Computed values

r2SCAN run on FeSi-type TcSi, aluminum on the silicon site, substituted fraction x = 1/16 finished: density of states N(E) averaged over approximately E_F ± 0.4 eV = 0.665 states/eV per atom
r2SCAN run on NbAsSe5, Ta substituting for Nb in a sheet, 1 in 4 finished: density of states N(E) averaged over approximately E_F ± 0.4 eV = 0.328 states/eV per atom
GFN1-xTB (tight binding) run on ordered NbW₀.₅Mo₀.₅Se₄ in P-6m2 (remark: doubtful: it relaxed to a cell whose proportions differ from the given one's by over 8%) finished: density of states N(E) averaged over approximately E_F ± 0.4 eV = 0.579 states/eV per atom
LDA run on Ti2In2N in R-3m, neutral In-on-Ti antisite, 35-atom cell finished: density of states N(E) averaged over approximately E_F ± 0.4 eV = 0.471 states/eV per atom
PBEsol run on Sr₈MgIn₂ in Immm, tin on the indium site, substituted fraction x = 1/6 finished: density of states N(E) averaged over approximately E_F ± 0.4 eV = 0.886 states/eV per atom
r2SCAN run on ZrV₃Co₂ in Fmm2 finished: density of states N(E) averaged over approximately E_F ± 0.4 eV = 1.084 states/eV per atom
r2SCAN+D3(BJ) run on TaPt₂Se₆ in P-3m1, niobium on the tantalum site, substituted fraction x = 1/4 finished: density of states N(E) averaged over approximately E_F ± 0.4 eV = 0.244 states/eV per atom
MVS run on Rh₂Co₅ in R-3m finished: density of states N(E) averaged over approximately E_F ± 0.4 eV = 0.985 states/eV per atom, spin polarisation of the electronic states near the Fermi level = -66.42 %, max. atomic spin moment m_s = 1.982 Bohr magnetons
LDA run on TaMoGe₂Si₂ in Amm2 finished: density of states N(E) averaged over approximately E_F ± 0.4 eV = 0.293 states/eV per atom
HSE06 run on ordered WSnS₃.₅Se₀.₅ in Cm, neutral vacant sulfur site (site 5 of 5), 36 atoms per supercell finished: density of states N(E) averaged over approximately E_F ± 0.4 eV = 0.184 states/eV per atom
HISS run on C15 TaV₂ in Fd-3m finished: density of states N(E) averaged over approximately E_F ± 0.4 eV = 1.068 states/eV per atom
r2SCAN run on ordered InP₀.₅As₀.₅ in P4/mmm, germanium on the arsenic site, substituted fraction x = 1/8 finished: density of states N(E) averaged over approximately E_F ± 0.4 eV = 0.479 states/eV per atom